Calculated properties

BaPt₂P (space group I4₁/amd)
functional: DFT (PBEsol)
remark: without LO-TO splitting
top zone-centre optical mode: 503 cm⁻¹